Calculated properties

TM run on ZrTaSnS6 (Cm, monoclinic), -1% biaxial strain in the (001) plane finished: average DOS within approximately ±0.2 eV of the Fermi level = 0.246 states/eV per atom
MS-PBEl run on Ta7Ge (Pm-3, cubic) finished: average DOS within approximately ±0.2 eV of the Fermi level = 0.763 states/eV per atom
rev-vdW-DF2 run on CdAsI (P2_1/m, monoclinic), -1.5% biaxial strain in the (001) plane finished: average DOS within approximately ±0.2 eV of the Fermi level = 0.184 states/eV per atom
DFT (r2SCAN) run on Fe5Ni3 (Cmmm, orthorhombic) finished: average DOS within approximately ±0.2 eV of the Fermi level = 0.620 states/eV per atom, electron spin polarization in an energy window around EF = -59.05 %, max. atomic spin moment ms = 2.912 μB
hybrid DFT (HSE06) run on Pt4AgPdPb2 (I4/mmm) finished: average DOS within approximately ±0.2 eV of the Fermi level = 0.349 states/eV per atom
DFT (r2SCAN) run on Y2W (I4/mmm, tetragonal) finished: average DOS within approximately ±0.2 eV of the Fermi level = 1.452 states/eV per atom, average vF = 3.412 10⁵ m/s
DFT (PBEsol) run on IrPtNi2Si5 (Imm2, orthorhombic) finished: average DOS within approximately ±0.2 eV of the Fermi level = 0.364 states/eV per atom
BEEF-vdW run on Fe4PtPd (F-43m, cubic), +1% uniaxial strain along [001] finished: average DOS within approximately ±0.2 eV of the Fermi level = 0.704 states/eV per atom, electron spin polarization in an energy window around EF = -4.77 %, max. atomic spin moment ms = 2.361 μB
revTPSS run on ScAu4Sn (F-43m) finished: average DOS within approximately ±0.2 eV of the Fermi level = 0.508 states/eV per atom
DFT (PBEsol) run on W2CoAg (Pmm2), at 4 GPa finished: average DOS within approximately ±0.2 eV of the Fermi level = 0.798 states/eV per atom, average vF = 3.291 10⁵ m/s
OFR2 run on Mo2Ir3Zn (P4/mmm) finished: average DOS within approximately ±0.2 eV of the Fermi level = 0.537 states/eV per atom
DFT (PBEsol) run on Li4Ag (I4/m) finished: average DOS within approximately ±0.2 eV of the Fermi level = 0.395 states/eV per atom
DFT (PBEsol) run on BaZnCdGa2 (Imm2, orthorhombic), on the lattice of BaZnInGa2 finished: average DOS within approximately ±0.2 eV of the Fermi level = 0.419 states/eV per atom, shear modulus (VRH average) = 29.63 GPa, Hill-averaged Young's modulus = 73.80 GPa, ν_VRH = 0.245, polycrystalline longitudinal sound velocity = 3.659 km/s, transverse elastic wave velocity in the polycrystal = 2.126 km/s
TASK run on CuScGaTe4 (P222) finished: average DOS within approximately ±0.2 eV of the Fermi level = 0.620 states/eV per atom
r²SCAN+rVV10 run on FeCo3Ni (P2_1/m, monoclinic), on the lattice of FeCo3Pt finished: average DOS within approximately ±0.2 eV of the Fermi level = 0.817 states/eV per atom, electron spin polarization in an energy window around EF = -71.23 %, max. atomic spin moment ms = 3.111 μB
DFT (r2SCAN) run on ZrPtGa (P-62m, hexagonal) finished: average DOS within approximately ±0.2 eV of the Fermi level = 0.235 states/eV per atom